DFT results

Formula  Space group  System  Method  Remark  Result
the reaction AlCpI* → AlI* + (Cp)* on Al-terminated Al3Ta(110)  -  -  harmonic transition-state theory on RPBE//rev-vdW-DF2  -  log10 of the rate constant of the forward reaction in s⁻¹ at 200 °C 5.8; log10 of the rate constant of the forward reaction in s⁻¹ at 300 °C 7.0; log10 of the rate constant of the forward reaction in s⁻¹ at 400 °C 7.8
gaseous SnMe3(OH)⁻  -  doublet, anion of: hydroxotrimethyltin  ωB97X-D3(BJ)  the ion is at best metastable  shortest central atom–ligand distance d(Sn–C) 2.178 Å; center-to-ligand d_max(Sn–C) 2.272 Å; R_Sn–O 2.137 Å; θ_min(C–Sn–C) 96 deg; ∠(C–Sn–C)_max 101 deg; smallest C–Sn–O valence angle 94 deg
clean GaAs(001)-β2(2×4)  -  reaction HCl(g) → Cl* + H* (dissociative adsorption) at the two atoms of one dimer (bare As and bare As), outermost-layer dimer, 2.55 nm² slab cell  RPBE//r2SCAN+rVV10  r2SCAN+rVV10 missed its lab check on barriers; the saddle may be that of another motion  energy barrier measured from an intermediate 1.77 eV; saddle-point energy relative to the separated reactants 0.94 eV; Eb,rev from an intermediate state 1.12 eV
Si-Ge bond breaking by H2O, with assistance from H3PO4, in the water-solvated SiH2(GeH3)-GeH3 cluster model of SiGe  -  direct mechanism with no adduct intermediate, 3 additional explicit waters, etchant concentration 1 mol/L  ωB97M-V/C-PCM//B3LYP-D4  this method missed its lab check  Gibbs free energy of the reactant complex relative to the separated reactants at 25 °C 35.1 kJ mol⁻¹; G_rel of the first TS (Si-O forming, Si-Ge breaking) at 25 °C, referenced to the free reactants 137.5 kJ mol⁻¹; Gibbs free energy of TS2 (3 H transfers) relative to the separated reactants at 25 °C 135.5 kJ mol⁻¹; relative free energy of the product complex (PC) at 25 °C, with the sum of the isolated reactants set to zero -16.6 kJ mol⁻¹
SiH4 on the OH/H-terminated Si0.5Ge0.5(100) surface (OH on each dimer's Si, H on its Ge, on alternate sides of the row)  -  0.82 intact molecules per nm²  r2SCAN+rVV10  one random arrangement of the alloy  q_ads (Bader, net) 0.01 e; adsorption-induced change in vacuum level, ΔE_vac 0.05 eV
magnesium oxide (MgO)  -  B(Mg), charge -1, atom: O with 1 B at 1.36 Å and 5 Mg at 2.20 to 2.23 Å, 1.4 Å from the defect  HSE06 ΔSCF on r2SCAN geometries  such values missed their lab check  EB(O 1s) − EB(O 1s, perfect crystal) 1.90 eV
InP  -  Er-for-In substitution, neutral charge state, defect density 1×10²⁰ cm⁻³  r2SCAN + T-matrix and Boltzmann transport  this method missed its lab check  κ_lat(200 K) 36.3 W m⁻¹ K⁻¹; κ_lat(400 K) 20.1 W m⁻¹ K⁻¹; κ_lat(600 K) 13.8 W m⁻¹ K⁻¹
free-standing (100) slab of polar orthorhombic (Pca21) HfO2 with 6 cation layers  -  top and bottom surfaces each with 2 adsorbed H2O per 25 Å² cell, polar direction c  PBEsol on r2SCAN+rVV10 geometries  not checked against measurements  E − E_ref (ref.: bulk monoclinic P21/c with isolated H2O at 0 K) 14.0 meV per cation; bulk energy of the parent phase with respect to monoclinic P21/c bulk 60.0 meV per cation
dissociative electron attachment to gas-phase SiH3(CF3) producing SiH3⁻ and CF3  -  -  ωB97M-V//ωB97X-D3(BJ)  not checked against measurements  thermochemical threshold at 0 K 2.27 eV
O vacancy paired with Al replacing Hf at a head-to-tail 90° domain wall parallel to (011) in the ferroelectric o-phase (Pca21) of Hf0.5Zr0.5O2  -  a twin that exchanges b and c, by the operation (a,c,b), cations ordered in planes that alternate along a, charge +1, defect at (0, 0, 0) and (0.25, -0.25, -0.25) of the non-polar parent's cell, 3-fold O site, one defect per 75 Å² of wall, wall moving with oxygen staying in its cation tetrahedron  PBEsol on r2SCAN+rVV10 geometries  not checked against measurements  intrinsic domain-wall motion barrier (no defect) for the same wall area 0.068 eV
germanium (Ge)  -  P(Ge), charge state +1, free-carrier scattering neglected, defect concentration 1 × 10²⁰ cm⁻³  PBEsol (partly with r2SCAN force constants) + T-matrix and Boltzmann transport  the same calculation in r2SCAN missed its lab check on dopants that give free carriers; the host's gap nearly or wholly closes in this functional  phonon thermal conductivity degradation (T = 300 K) 11 %; defect contribution to the thermal resistivity at 300 K 2.5 m K/kW
CaCu4In  F-43m  -  LAK  not checked against measurements  Sharvin conductance per unit area through the (001) plane 0.592 ×10¹⁵ S/m²; Sharvin conductance per unit area through the (110) plane 0.646 ×10¹⁵ S/m²; Sharvin conductance per unit area through the (111) plane 0.639 ×10¹⁵ S/m²; direction-averaged specific Sharvin conductance 0.629 ×10¹⁵ S/m²
gas-phase dissociation Hf(vinyl)(OMe)3⁻ → Hf(OMe)3 + C2H3⁻  -  -  ωB97M-V//ωB97X-D3(BJ)  not checked against measurements; the ion is at best metastable  D(0 K) 2.47 eV
gaseous SnH2F2  -  name: difluorodihydridotin  PBE0-D3(BJ)//ωB97X-D3(BJ)  not checked against measurements  ionization energy without geometry relaxation 12.26 eV; adiabatic ionisation energy 11.56 eV; adiabatic EA 0.92 eV; VDE of the anion 2.77 eV
5-layer stack of WSe2 in AbA BcB CaC BcB AbA stacking  -  site letters run upward through the stack, cations lowercase and anions uppercase  rev-vdW-DF2 with spin-orbit coupling  not checked against measurements  conduction band minimum at 0.56 of the way along Γ–K relative to the top vacuum level -4.057 eV; layer-projected weight of the conduction band minimum (CBM) on layer 1 from the bottom 15 %; layer-projected weight of the conduction band minimum (CBM) on layer 2 from the bottom 24 %; layer-projected weight of the conduction band minimum (CBM) on layer 3 from the bottom 22 %; layer-projected weight of the conduction band minimum (CBM) on layer 4 from the bottom 24 %; layer-projected weight of the conduction band minimum (CBM) on layer 5 from the bottom 15 %
tantalum (Ta)  Im-3m  freestanding (110) thin film (t = 1.17 nm), thickness of 5 atomic planes  PBEsol on rescaled r2SCAN geometries  not checked against measurements  energy ΔE above the bulk crystalline phase (T = 0 K) 0.494 eV/atom; excess energy per unit nominal surface area at 0 K 2.60 J/m^2
CaSi2  R-3m  0.2 at.% excess Ca  r2SCAN + dilute-defect thermodynamics  this method missed its lab check on diffusion in compounds; a lower path may exist  total effective activation energy Q for diffusion perpendicular to the c axis by the Ca antisite/vacancy defect pair at 300 °C, sum of formation and migration terms 2.56 eV; total effective activation energy Q for diffusion perpendicular to the c axis by the Si antisite/vacancy defect pair at 300 °C, sum of formation and migration terms 7.22 eV
an adlayer of atomic F on Si-terminated MnP-type RhSi(011) (axes b < a < c)  -  1.58 nm² cell  rev-vdW-DF2  not checked against measurements  average formation energy per adsorbed species at 0.6 per square nanometre, relative to F2 in the gas phase -4.31 eV; average formation energy per adsorbed species at 2.5 per square nanometre, relative to F2 in the gas phase -4.29 eV; average formation energy per adsorbed species at 5.1 per square nanometre, relative to F2 in the gas phase -4.21 eV
one Li atom on free-standing monolayer 1H-MoS2 with one S vacancy in the top face, under 2% biaxial tensile strain  -  -  r2SCAN+rVV10  not checked against measurements; assumes that the spin changes freely  through-sheet diffusion barrier from above, starting at the landing site 4.18 eV; Eb(bottom→top) through the sheet, referenced to the landing site 4.17 eV
BN  F-43m  O on N's site next to a vacancy of B, in its lowest form at each charge  DD-r2SCAN  not checked against measurements  algebraically smallest eigenvalue of Pij, the elastic dipole tensor, in the 0 charge state (positive if the crystal expands) -1.6 eV; intermediate principal elastic dipole component, charge 0 (sign convention: positive = expansive) -1.6 eV; largest principal value of the elastic dipole tensor in charge state 0 (positive for lattice expansion) 7.4 eV
beta-silicon nitride  -  N(i), charge +1, C1 symmetry, local vibrational mode: the highest of 2, mainly a stretch of N-N  DFT (r2SCAN)  the structure may be metastable in r2SCAN  mode kinetic energy fraction on the defect N 0.50; squared amplitude of the normalized mass-weighted eigenvector on one N atom at a distance of 1.25 Å from the defect N 0.50; vibration angle of the defect's N atom with respect to the c-axis 77 deg
aqueous-phase Si–F bond breaking induced by the OH⁻ ion in Si(SiH3)3–F (model cluster for halogen-etched silicon)  -  no further explicit waters, etchant at 1 mol/L, associative path  ωB97M-V/SMD//B3LYP-D4  this method missed its lab check; with so few waters the separated reactants lie too high, so the etchant seems too reactive  gas-phase ΔEel part of the activation Gibbs energy at 25 °C 45.6 kJ mol⁻¹; implicit solvation contribution to the free energy barrier at 25 °C -17.6 kJ mol⁻¹; contribution of the zero-point energy change to the free energy of activation at 25 °C 1.5 kJ mol⁻¹; thermal enthalpy contribution to ΔG‡ at 25 °C -2.0 kJ mol⁻¹; −TΔS‡ at 25 °C 3.3 kJ mol⁻¹
third transition state in the aqueous cleavage of the Si-O bond of Si(OPO(OH)2)(OSiH3)2-OSiH3 (a cluster model of SiO2) by HF  -  3 further explicit waters, etchant at 1 mol/L, associative path; at this point: Si-O breaks  B3LYP-D4/C-PCM  -  length of the Si–O bond to the leaving group 2.187 Å; imaginary-mode frequency νi (magnitude) 81 cm^-1
HfCp2Cl2 adsorbed on bare monoclinic WO3(001)  -  coverage 0.92 per nm², reacted: split into HfC10H10Cl (on O and W) and Cl (on W), 1 Hf-Cl bond opened  HSE06-D3//r2SCAN+rVV10  not checked against measurements; other products may be lower  reaction energy for chemisorption from the gas, with reaction at the surface (negative = exothermic) -1.56 eV
a shorted capacitor of polar (Pca21) HfO2 (001) between Ta-ended TaN(111) electrodes  -  8 cation planes thick, rock-salt TaN strained to fit the film, abrupt single-domain model, polarization counted from cubic fluorite  r2SCAN+rVV10  not checked against measurements  algebraically smaller principal strain of the electrode made commensurate with the film (compression negative) -3.1 %; principal strain ε_max of the electrode constrained to the film lattice (negative if compressive) -2.8 %
2×1-reconstructed Si(001) with rebonded SB steps, otherwise H-terminated  -  reaction AsH3(g) → AsH2* + H* (dissociative adsorption) at the two atoms of the upper terrace's last dimer (bare Si and bare Si), 4.73 nm² surface cell  transition-state theory on HSE06-D3(BJ)//r2SCAN+rVV10 with a CCSD(T) cluster correction  r2SCAN+rVV10 missed its lab check on barriers  log10(rate/s⁻¹) per free site from the gas at 1 Torr, 400 °C 1.8; log10(rate/s⁻¹) per free site from the gas at 1 Torr, 600 °C 2.0; log10(rate/s⁻¹) per free site from the gas at 1 Torr, 800 °C 2.1; log10(rate/s⁻¹) per free site from the gas at 1 Torr, 1000 °C 2.3; log₁₀ of the first-order rate constant for reaction from the adsorbed state, in s⁻¹, at 400 °C 8.7; log₁₀ of the first-order rate constant for reaction from the adsorbed state, in s⁻¹, at 600 °C 9.6
hexagonal La2O3  P-3m1  Ta on La's site  hybrid DFT (HSE06)  a further charge may be stable  highest stable charge state 2 e; q_min (lowest stable charge state) -4 e
SiH4 on Si-terminated tetragonal MoSi2(112) with 16.9 preadsorbed Si atoms/nm²  -  surface cell area 1.24 nm²  RPBE//rev-vdW-DF2  the same calculation in rev-vdW-DF2 missed its lab check on clean surfaces; the surface itself rearranges; the layer rearranges into a lower form than its reference; the layer has a lower arrangement that the search missed  ΔE_ads (negative for stable adsorption) 0.18 eV; weakening of adsorption relative to the clean surface (positive if weaker) 0.07 eV
Si-Si bond cleavage in Si(SiH3)(OH)2-SiH3 (a cluster model of silicon) by NH3 in aqueous solution  -  3 additional explicit water molecules, 1 M etchant, associative mechanism  ωB97M-V/SMD//B3LYP-D4  this method missed its lab check  electronic energy of the exit-channel complex relative to the separated-reactant asymptote -133.3 kJ mol⁻¹
W/C/W sandwich with bcc (110) leads and an C coverage of 12.3 atoms/nm²  -  sequence from the lowest layer up, close-packed atomic rows parallel to each other  PBEsol + spin-orbit coupling + Landauer transport  the same calculation in r2SCAN missed its lab check on sharp joins of pure metals; an idealized interface  area-normalized resistance 1.45 fΩ m²; mean electron reflectivity 51.9 %; area-normalized Landauer conductance 0.3589 ×10¹⁵ S/m²
α-cristobalite SiO2(101) with 4.9 single silanols per nm²  -  reaction O-SiCl3* + NH3 → O-SiCl2(NH2)* + HCl (co-reactant's ligand exchange; following O-H* + SiCl4 → O-SiCl3* + HCl; the grafted Si is bonded to one O of the surface), 1.63 nm² cell  RPBE//r2SCAN+rVV10  not checked against measurements; that state lies past the path's highest saddle  ΔE_ads before reaction (negative if bound) -0.11 eV
gaseous GaCpCl2  -  name: dichloro(cyclopentadienyl)gallium  ωB97M-V//ωB97X-D3(BJ)  -  proportion of Ga 4s character in the extra electron's orbital at the rearranged anion geometry 33 %; proportion of Ga 4p character in the extra electron's orbital at the rearranged anion geometry 26 %; proportion of Cl 3p character in the extra electron's orbital at the rearranged anion geometry 19 %; proportion of C 2p character in the extra electron's orbital at the rearranged anion geometry 15 %; proportion of the rearranged anion's extra-electron orbital not accounted for by shells occupied in the isolated atoms 7 %; rms radius of the added electron's orbital after rearrangement of the anion 2.1 Å